Simulation summary

aqueous [Hg(C2O4)(OH)(H2O)]⁻, seesaw, singlet, ligand bound by 2 carboxyl O; ligand, in any protonation state: oxalate
functional: B3LYP-D4/C-PCM with 12 explicit outer waters
average bond distance between Hg and the carboxyl O of the ligand: 2.308 Å
average mercury–hydroxide bond distance: 2.042 Å
mean bond length ⟨Hg–O_w⟩: 2.684 Å
no. of H-bonds donated to outer H₂O: 3
H-bond count with outer waters (solute as acceptor): 7